* KLuZnS3 in Cmcm: HSE06+D3 volume 22.5 Å³/atom
* Zr6MoPb2 in P-62m: PBE volume 22.9 Å³/atom
* MgHgCd in Pnma: r2SCAN volume 21.3 Å³/atom
* Li3PdHF2 in P4mm: r2SCAN volume 9.2 Å³/atom